Simulation summary

W substituting for Ir at the Σ5 (310)[001] symmetric tilt grain boundary in IrAl with the CsCl structure, area per solute atom of 0.85 nm²; RPBE (remark: not checked against measurements); ΔE_seg for the lowest-energy segregation site, bulk IrAl substitutional reference (negative = attractive): -0.33 eV